formula	system	method	remark	result
HN(CH3)2* on TiSi2(131) (C54 phase, Si/Ti termination, cell with a < b < c)	-	rev-vdW-DF2	this method missed its lab check	adsorbate binding energy (negative = attractive) -1.69 eV; E_form (ref. CH4(g), NH3(g), H2(g)) 0.20 eV
SiH2I2 adsorbed on hydroxylated wurtzite ZnO(10-10), with 3.0 terminal OH, 3.0 bridging OH and 3.0 H2O per nm²	coverage 0.75 per nm², intact	r2SCAN+rVV10	not checked against measurements; at best metastable, as a reacted form is lower in r2SCAN+rVV10	electronic adsorption energy ΔE_ads, exothermic negative -1.36 eV
θ-TaN(0001) with a full layer of NH in the next N sites and adsorbed MoO2Cl2	coverage 1.12 per nm², intact	rev-vdW-DF2	not checked against measurements; an idealized termination	electronic adsorption energy ΔE_ads, exothermic negative -0.75 eV
SO2 adsorbed on monolayer MoS2 (freestanding)	coverage 0.72 per nm², intact	HSE06-D3//r2SCAN+rVV10	not checked against measurements	electronic adsorption energy ΔE_ads, exothermic negative -0.33 eV
H2S adsorbed on bare rutile TiO2(110)	coverage 0.87 per nm², intact	ωB97M-V//r2SCAN+rVV10	not checked against measurements; depends on the slab's thickness	electronic adsorption energy ΔE_ads, exothermic negative -0.79 eV
CrCp2 adsorbed on α-cristobalite SiO2(101) with 4.9 single silanols per nm²	coverage 0.61 per nm², intact	HSE06-D3//r2SCAN+rVV10	the same calculation in r2SCAN+rVV10 missed its lab check	electronic adsorption energy ΔE_ads, exothermic negative -0.79 eV
CF2 on H-terminated diamond(100)-(2×1), one H per dimer atom	coverage 0.99 per nm², intact	ωB97M-V//r2SCAN+rVV10	not checked against measurements	electronic adsorption energy ΔE_ads, exothermic negative -0.16 eV
acetic acid adsorbed on fluorinated monoclinic ZrO2(-111), with 18.0 F per nm²	coverage 0.75 per nm², intact	RPBE-D3//r2SCAN+rVV10	not checked against measurements; the surface is metastable, as it has a lower form; a bond of the surface opens	electronic adsorption energy ΔE_ads, exothermic negative -0.92 eV
HfF4 on hydroxylated monoclinic HfO2(-111) with 2.3 terminal and 2.3 bridging OH per nm²	coverage 0.76 per nm², intact	ωB97M-V//r2SCAN+rVV10	not checked against measurements	electronic adsorption energy ΔE_ads, exothermic negative -3.60 eV
trisilylamine adsorbed on β-Si3N4(0001) with 6.0 F and 6.0 NH per nm²	coverage 0.67 per nm², intact	HSE06-D3//r2SCAN+rVV10	not checked against measurements	electronic adsorption energy ΔE_ads, exothermic negative -0.64 eV
F2 on Ge(100)-(2×1) with each dimer atom capped by a single Cl	coverage 0.78 per nm², intact	r2SCAN+rVV10	not checked against measurements; at best metastable, as a reacted form is lower in r2SCAN+rVV10	electronic adsorption energy ΔE_ads, exothermic negative -0.14 eV
CHF3 adsorbed on Si(100)-(2×1), with one OH and one H on each dimer, and every OH on the same side of the row	coverage 0.85 per nm², intact	r2SCAN+rVV10	not checked against measurements	electronic adsorption energy ΔE_ads, exothermic negative -0.33 eV